Within DD-r2SCAN, Te on Si's site next to interstitial F in diamond cubic Si in Fd-3m (in its lowest form at each charge) is found to have an E(+/0) - E_VBM of 1.07 eV, a pressure dependence of the (+1/0) level above E_V, d(E_T − E_V)/dP of -11 meV/GPa and a pressure coefficient of the (+1/0) transition level relative to the conduction band, as depth below the CBM of -6 meV/GPa.
Within RPBE//rev-vdW-DF2, Ru(EtCp)(dmpd) adsorbed on Ru(0001) precovered with 3.8 NH per nm² (1.59 nm² cell, dmpd: 2,4-dimethylpentadienyl) (remark: the same calculation in rev-vdW-DF2 missed its lab check on clean surfaces) is found to have an adsorption energy, with more negative values meaning stronger binding of 1.18 eV and an adsorption energy penalty vs. the clean surface (positive = weaker binding) of 0.55 eV.
Within r2SCAN, an O atom (bonded to 1 In, 2 Ga and 1 Zn; 2.46 Å from the defect) at an O vacancy holding one H (charge +1; as H on metal; the missing O was bonded to 2 In, 1 Ga and 1 Zn; nearest metals In at 1.8 Å, Zn at 2.2 Å, Ga at 2.2 Å, In at 2.5 Å and Zn at 3.4 Å) in amorphous In-Ga-Zn oxide (In:Ga:Zn = 1:3:6) (remark: not checked against measurements; a learned potential made the glass; includes a lasting rearrangement of the glass; without the cell's charged background, about 0.2 eV higher per unit of positive charge; with the core hole its sign may differ) is found to have an initial-state O 1s binding energy relative to the average for oxygen in the defect-free film of 0.36 eV and an initial-state ΔBE(O 1s) vs. the same atom without the defect of 0.46 eV.
Within optB88-vdW//r2SCAN+rVV10, the reaction [C2H3O2]* + Mo(C6H6)2 → [C2H3O2]Mo(C6H6)* + C6H6 at a full inhibitor layer of acetic acid (bound by AcOH + OH* → C2H3O2* + H2O; 3.4 per nm²), less one molecule per cell, on non-crystalline SiO2 with 4.1 surface OH groups per square nanometer (1.45 nm² cell) (remark: not checked against measurements; a structure isn't fully relaxed; from a constrained structure, not a true saddle; one patch of a glass that a learned potential made; the slab has a lower form) is found to have an apparent barrier (transition state vs. separated reactants) of 0.80 eV.
Within PBEsol, anatase-phase TiO2 with 2 Ti replaced by In and 2 O replaced by F in a cell of 8 formula units (lowest arrangement found, stress-free, space group P-421m) (remark: not checked against measurements) is found to have a computed energy gap of 2.14 eV.
the fragmentation of surface-bound [Al(CH3CH(CH2)CH3)2(acac)] into Al(CH3CH(CH2)CH3)2 and acac adsorbates on the aluminum/rhodium-terminated (110) facet of RhAl (acac: acetylacetonate) was studied in harmonic transition-state theory on optB88-vdW//rev-vdW-DF2 (remark: the same calculation in rev-vdW-DF2 missed its lab check on barriers; the barrier may be too low, as DFT didn't follow the whole path; DFT didn't follow the whole path), where its log10 k_f(200 °C) in s⁻¹ equals 5.6, its log10 k_f(300 °C) in s⁻¹ equals 7.4, its log10 k_f(400 °C) in s⁻¹ equals 8.8, its 300 °C reverse rate constant per site at unit coverages, log10(k/s⁻¹) equals 9.3 and its log10 of the reaction probability per incident gas molecule at 300 °C equals 0.0.
the reaction Cu(dmap)2(g) → Cu(s) + 2 CH3N(CH3)CH2C(CH3)O(g) + H2(g) (dmap: 1-dimethylamino-2-propoxide) was studied in rev-vdW-DF2 (remark: this method missed its lab check, putting depositions too far uphill), where its electronic reaction energy ΔE_r equals 0.31 eV, its Gibbs free energy change at 200 °C for gaseous reactants and products each at 1 bar equals -1.78 eV, its Gibbs free energy change at 300 °C for gaseous reactants and products each at 1 bar equals -2.15 eV and its Gibbs free energy change at 400 °C for gaseous reactants and products each at 1 bar equals -2.52 eV.
Within r2SCAN + T-matrix and Boltzmann transport, O on As's site in zinc-blende InAs in F-43m (charge +1, no free-carrier scattering) (remark: this method missed its lab check on dopants that give free carriers; the defect's scattering is probably a little low; the host's gap nearly or wholly closes in this functional; rough, as an atom is too loosely held to be harmonic) is found to have a κ_lat(300 K) at a defect concentration of 1×10¹⁷ cm⁻³ of 23.9 W/m-K, a κ_ph (T = 300 K, n_def = 1 × 10¹⁸ cm⁻³) of 22.2 W/m-K, a phononic thermal conductivity at 300 K with 1 × 10¹⁹ defects per cubic centimetre of 16.9 W/m-K, a κ_ph (T = 300 K, N_def = 1 × 10²⁰ cm⁻³) of 8.10 W/m-K and a lattice thermal conductivity at 300 K for a defect concentration of 1 × 10²¹ cm⁻³ of 2.70 W/m-K.
Within a collision-limit estimate on ωB97M-V//PBE0-D3(BJ), the gas-phase reaction CrBr3 → CrBr2 + Br (remark: not checked against measurements) is found to have an upper-limit estimate of log10(k_∞ / s⁻¹) at T = 200 °C of -5.2, an upper-limit estimate of log10(k_∞ / s⁻¹) at T = 300 °C of -1.3 and an upper-limit estimate of log10(k_∞ / s⁻¹) at T = 400 °C of 1.4.
Site-exchange disorder in hexagonal Ti5Si3 (pentatitanium trisilicide) in P63/mcm (long-range order parameter 0.76, where 1 is ordered and 0 random, atoms at rest, averaged over directions) was studied in PBEsol + Kubo-Greenwood (remark: not checked against measurements; may be somewhat high, as the method gives the perfect crystal a resistivity too; the host has few or slow carriers, so it may be off severalfold), where its ρ_0 equals 193 micro-ohm cm.
Within r2SCAN, F-43m GaAs containing 6.9×10²⁰ cm⁻³ of Si_Ga defects (3.12% of Ga sites) (periodic array of neutral dopants, at the undoped r2SCAN lattice, no spin-orbit coupling) (remark: not checked against measurements) is found to have an energy shift on doping of the lowest component of the split conduction band minimum of -0.108 eV, an unfolding weight of the lowest-energy CBM sublevel of 91 %, a shift with doping of the next-to-lowest level of the split conduction band minimum (CBM) of 0.265 eV and a fraction of conduction-band-edge spectral weight in the second lowest of the split levels of 8 %.
gaseous MoI4 was studied in ωB97M-V//ωB97X-D3(BJ), where its spin multiplicity M of the ground electronic state equals 3.
Within ωB97X-D3(BJ), gaseous Sn(OEt)⁺ (singlet, cation of: ethoxotin) is found to have a zero-point energy E_ZP of 1.912 eV.
Te-doped t-HfO2 (P42/nmc, 12.5% Te on cation sites) (stress-free, one quasi-random Hf28Te4O64 cell) was studied in r2SCAN+rVV10 (remark: the tetragonal cell is distorted, and is tetragonal only on average), where its effective coordination number of tellurium equals 4.0, its mean interatomic distance from Te to its bonded neighbors equals 2.020 Å, its effective coordination number of hafnium equals 6.4, its mean interatomic distance from Hf to its bonded neighbors equals 2.123 Å, its effective coordination number of oxygen equals 3.1 and its mean interatomic distance from O to its bonded neighbors equals 2.115 Å.
Within HSE06 (relaxed in HSE06), N on O's site in amorphous In-Ga-Zn oxide (In:Ga:Zn = 4:1:1) (at an O site originally bonded to In at 2.05 Å, In at 2.18 Å, In at 2.26 Å, In at 2.46 Å) (remark: a learned potential made the glass; not checked against measurements, and a related check on crystals missed; one site in one model) is found to have an E_CBM - E(+/0) of 0.55 eV, an E_CBM - E(0/-) of 0.23 eV, an E(+/-) - E_VBM of 1.88 eV, an E(+/0) - E_VBM of 1.72 eV and an E(0/-) - E_VBM of 2.04 eV.
The reaction SiH2Cl2(g) → SiH2Cl* + Cl* (dissociative adsorption) at the two atoms of one dimer (bare Si and bare Si) on H-passivated Si(001)-2×1, except at the reaction site, with a single P atom in the closest non-bonded top-layer site of the same type (no H on P, 2.36 nm² cell) was studied in r2SCAN+rVV10 (remark: not checked against measurements), where its adsorption energy before reaction (negative if bound) equals -0.40 eV and its reaction energy ΔE, separated reactants → product equals -2.41 eV.
Within transition-state theory on HSE06-D3(BJ)//r2SCAN+rVV10, the reaction [C4H9S]* + Hf(NMe2)4 → NMe2* + [C4H9S]Hf(NMe2)3 (Hf(NMe2)4 = tetrakis(dimethylamido)hafnium) at a full inhibitor layer of butanethiol (bound by BuSH + OH* → C4H9S* + H2O; 3.1 per nm²) on amorphous Ta2O5 with 4.7 OH per nm² (1.27 nm² cell, gas at 10 Pa) (remark: not checked against measurements; no saddle was found; one patch of a glass that a learned potential made; the adsorbed product is only the whole precursor, with a bridging ligand; the products lie above the transition state; the slab has a lower form; with estimated vibrations) is found to have a log₁₀ of the net reaction rate per surface site (s⁻¹) at 150 °C, side reactions ignored of 3.6, a log₁₀ of the net reaction rate per surface site (s⁻¹) at 250 °C, side reactions ignored of 3.5 and a log₁₀ of the net reaction rate per surface site (s⁻¹) at 350 °C, side reactions ignored of 3.4.
An O atom (bonded to 1 In, 1 Ga and 1 Zn; 3.54 Å from the defect) at interstitial H (charge -1; as H on metal; nearest metals Zn at 1.7 Å, In at 1.8 Å, In at 2.4 Å, In at 3.1 Å and Zn at 3.6 Å) in amorphous 2:1:2 indium-gallium-zinc oxide was studied in r2SCAN (remark: not checked against measurements; a learned potential made the glass; usually not the lowest form at this charge; without the cell's charged background, about 0.2 eV higher per unit of positive charge; with the core hole its sign may differ), where its initial-state O 1s binding energy relative to the average for oxygen in the defect-free film equals -0.41 eV and its initial-state ΔBE(O 1s) vs. the same atom without the defect equals 0.12 eV.
the gas-phase DEA reaction AsCl3 + e⁻ → AsCl2⁻ + Cl was studied in PBE0-D3(BJ)//ωB97X-D3(BJ) (remark: not checked against measurements; a ground state's spin is unsure), where its thermodynamic threshold (T = 0 K) equals 1.50 eV.
Within BEEF-vdW on rev-vdW-DF2 geometries, an ordered monolayer of the carboxylic acid C19H38O2 (R-COOH → RCOO* + ½ H2, R = octadecyl) on bare Mo(110) (4.09 molecules per nm², 2 per cell) (remark: not checked against measurements; a carboxylate has bent over, and binds through its carbon too) is found to have a SAM formation energy per molecule vs the unfunctionalized surface and gas-phase precursor (negative if exothermic) of -2.79 eV.
A C atom (bonded to H, N and 2 C; one of 4 alike) of gaseous (N,N'-diisopropylacetamidinato)copper dimer ([Cu(iPr-amd)]2) (isolated molecule) was studied in RPBE ΔSCF on r2SCAN+rVV10 geometries (remark: its lab check passed, but lacked some of these elements), where its C 1s CEBE (vs. vacuum, calibrated to one measured line) equals 290.71 eV and its C 1s binding energy shift relative to C bonded to 4 H in gas-phase CH4 equals -0.13 eV.
Within HSE06//r2SCAN+rVV10, a single Rh adatom on bare β-Si3N4(0001) (remark: the same calculation in r2SCAN+rVV10 missed its lab check on barriers; the surface is metastable, as it has a lower form) is found to have an activation energy for adatom hopping along the easiest direction of 1.936 eV.
In the lab, Rh3Zr (Pm-3m) shows a = 3.921 Å (Cu3Au type). L12 Rh3Zr in Pm-3m was studied in PBEsol, where its a-axis length equals 3.9048 Å.
Within transition-state theory on optB88-vdW//r2SCAN+rVV10, the reaction Ru(EtCp)2 → C14H17Ru* + H* (by C-H scission, and then H2O leaves to the gas; Ru(EtCp)2 = bis(ethylcyclopentadienyl)ruthenium) at a full inhibitor layer of bis(dimethylamino)dimethylsilane (bound by SiMe2(NMe2)2 + H* → SiC4H12N* + C2H7N; 1.4 per nm²), less one molecule per cell, on model native oxide of Cu: Cu2O(100), bridging OH coverage 5.6 per nm² (1.43 nm² cell, gas at 10 Pa) (remark: not checked against measurements; with estimated vibrations) is found to have an activation energy for reaction out of the adsorbed state from the Arrhenius equation at 250 °C of 1.59 eV, a log10 of the forward rate constant from the adsorbed state (s⁻¹) at 250 °C of -1.7, a log10 of the reverse rate constant in s⁻¹ at 250 °C of 11.0 and a log10 of the reactive uptake coefficient at 250 °C of -7.2.